Task: estimate the vdW-DF-C09 result for a (0001)-oriented CoNi surface [R-3m, no. 166] (film thickness 8.0 Å).
Answer: density of states within about 0.2 eV of the Fermi level 1.397 states/eV per atom, spin polarisation near the Fermi level -76.43 % and largest spin moment on one atom 1.609 μB

Q: What does HSE give for a (11-20)-oriented KCaBiI6 surface [P312, no. 149] (film thickness 7.9 Å)?
A: The mean distance to the nearest neighbour is 3.012 Å, the distance between the film's outermost nuclei is 7.387 Å and the shortest distance between two atoms is 2.899 Å.

Task: estimate the GGA-PBEsol result for TaWSiC3 [Cm, no. 8].
Answer: volume 12.2 Å³/atom

Q: What does TM give for Fe at the Cu position (Fe_{Cu}) in CaCu3Ir4O12 [Im-3, no. 204] (site fraction 1/6) (remark: doubtful: the average over energy may be far from the value at the Fermi level itself, and can even change the other way)?
A: The density of states within about 0.4 eV of the Fermi level is 0.577 states/eV per atom.